Simulation summary

Q: What does PBEsol+DMFT give for FeIr₈ (I4/mmm)?
A: The maximum long-time d-shell magnetic moment in the paramagnetic phase is 1.027 μ_B, the instantaneous d-shell moment (maximum over sites) is 2.126 μ_B and the quasiparticle mass enhancement is 1.325.

Q: What does PBEsol+DMFT give for MoNi₇ (Fm-3m)?
A: The maximum long-time d-shell magnetic moment in the paramagnetic phase is 0.435 μ_B and the instantaneous d-shell moment (maximum over sites) is 1.802 μ_B.